Simulation summary

With r2SCAN with HSE06 band edges, we obtain for a substitutional Si impurity at the O site (Si_O) in B-ditantalum pentoxide (C2/c) (occupying 4e with 2 Ta neighbours at an average 1.91 Å) (remark: a further charge may be stable) a lowest stable charge of 1 e.
With HSE06, we obtain for interstitial As in zinc-blende ZnSe (F-43m) (remark: a lower state may be missing; a further charge may be stable; this method missed its lab check) a lowest stable charge of -1 e.